Calculated properties

Formula & Space group & System & Theory & ρ$_{ph}$(77 K) from Ziman's formula (r2SCAN, with any SOC correction) [micro-ohm cm] \\
\hline
TaMoB$_{2}$ & Amm2 & - & the Boltzmann equation for a metal (r²SCAN, scaled by Ziman's formula, with PBEsol's spin-orbit correction) & 1.45 \\
NaAuGe & Pnma & spin-orbit: if heavy & the Boltzmann equation for a metal (r²SCAN, scaled by Ziman's formula, with PBEsol's spin-orbit correction) & 5.55 \\